a single Co adatom on Cu(111) with Mo in a quarter of its top layer by DFT (PBEsol) (remark: functionals disagree on its spin; the added element's arrangement is assumed) -> shortest distance to an Mo atom at the most stable adsorption site 2.10 Å, vertical adatom height in the most favourable adsorption site, referenced to the clean surface's outermost atom 1.61 Å, Bader charge in the ground-state adsorption site -0.02 e, abs(ms) of the adatom from Hirshfeld partitioning, lowest-energy adsorption site 0.97 μ_B
H/Mo(211) (single adatom) by r2SCAN+rVV10 (remark: the slab's magnetism may be an artefact) -> shortest distance to an Mo atom at the most stable adsorption site 1.89 Å, vertical adatom height in the most favourable adsorption site, referenced to the clean surface's outermost atom 1.38 Å, Bader charge in the ground-state adsorption site -0.50 e, abs(ms) of the adatom from Hirshfeld partitioning, lowest-energy adsorption site 0.00 μ_B